GdAlF6 in #148 by r²SCAN -> largest local moment 6.85 μ_B, magnetisation μ0M 0.69 T, energy of the lowest non-ferromagnetic order relative to the ferromagnetic state 0.0 meV per magnetic atom
NpPt15Al4 in #156 by r²SCAN -> largest local moment 2.79 μ_B, modulus of the electron spin polarization P(EF) 0.0 %
A-site-ordered perovskite CeCu3Cr4O12 by r2SCAN+U (remark: the magnetic order is undecided) -> largest local moment 2.23 μ_B, magnetisation μ0M 0.06 T, modulus of the electron spin polarization P(EF) 81 %, energy of the lowest non-ferromagnetic order relative to the ferromagnetic state -45 meV per magnetic atom
BeCrCl4 in #132 by r2SCAN+rVV10 -> largest local moment 3.36 μ_B, magnetisation μ0M 0.00 T, energy of the lowest non-ferromagnetic order relative to the ferromagnetic state -2 meV per magnetic atom
Rb2CuHgBr6 in #1 by r2SCAN+rVV10 -> largest local moment 0.50 μ_B, magnetisation μ0M 0.00 T, energy of the lowest non-ferromagnetic order relative to the ferromagnetic state -2 meV per magnetic atom
VCoB in #63 by r²SCAN -> largest local moment 1.74 μ_B, magnetisation μ0M 0.70 T, modulus of the electron spin polarization P(EF) 15 %, energy of the lowest non-ferromagnetic order relative to the ferromagnetic state 4.9 meV per magnetic atom
cupric oxide in #84 by r2SCAN+rVV10 -> largest local moment 0.62 μ_B, magnetisation μ0M 0.29 T, modulus of the electron spin polarization P(EF) 8 % [lab value: CuO (C2/c): ordered moment = 0.65 μB (for Cu)]
CrSI in #131 by GGA-PBE -> largest local moment 2.76 μ_B, magnetisation μ0M 0.47 T, modulus of the electron spin polarization P(EF) 100 %, energy of the lowest non-ferromagnetic order relative to the ferromagnetic state 5 meV per magnetic atom
MoCrAt6 in R3 by r2SCAN+rVV10 -> largest local moment 3.29 μ_B, magnetisation μ0M 0.23 T, energy of the lowest non-ferromagnetic order relative to the ferromagnetic state 8 meV per magnetic atom
Ba2TiReO6 in #194 by r²SCAN -> largest local moment 1.01 μ_B, magnetisation μ0M 0.00 T, energy of the lowest non-ferromagnetic order relative to the ferromagnetic state -61 meV per magnetic atom
FeCrVO7 in #6 by GGA-PBE -> largest local moment 3.34 μ_B, magnetisation μ0M 0.00 T, energy of the lowest non-ferromagnetic order relative to the ferromagnetic state -36 meV per magnetic atom
Ba2CoRuO6 in #160 by r²SCAN (remark: the magnetic order is undecided) -> largest local moment 2.70 μ_B, magnetisation μ0M 0.17 T, energy of the lowest non-ferromagnetic order relative to the ferromagnetic state -35 meV per magnetic atom
LiMgFeO3 in #44 by r2SCAN+U -> largest local moment 3.98 μ_B, magnetisation μ0M 0.00 T, energy of the lowest non-ferromagnetic order relative to the ferromagnetic state -99 meV per magnetic atom
Cr2GeAs in #4 by GGA-PBE -> largest local moment 1.42 μ_B, magnetisation μ0M 0.56 T, modulus of the electron spin polarization P(EF) 31 %, energy of the lowest non-ferromagnetic order relative to the ferromagnetic state 8 meV per magnetic atom
CoFeO3 in #148 by GGA-PBE -> largest local moment 3.37 μ_B, magnetisation μ0M 0.00 T, energy of the lowest non-ferromagnetic order relative to the ferromagnetic state -29 meV per magnetic atom
Sr2FeN2 in I4/mmm by r²SCAN -> largest local moment 1.99 μ_B, magnetisation μ0M 0.28 T, modulus of the electron spin polarization P(EF) 88 %, energy of the lowest non-ferromagnetic order relative to the ferromagnetic state 58 meV per magnetic atom